Simulation summary

We ran r2SCAN on r2SCAN+rVV10 geometries on a surface Ir atom (bonded to H and 9 Ir, and to Al of the adsorbate; 0.1 Å above the adsorbate-free surface's top heavy atom) beside reacted AlHMe2 (split into CH3Al (on Ir), H (on Ir) and CH3 (on Ir)) on clean Ir(111) (coverage 0.98 per nm²) (remark: other products may be lower) and found that its Bader charge on Ir in the ground state is -0.28 e and its final-state Bader charge of Ir, including the core-hole charge is -0.41 e.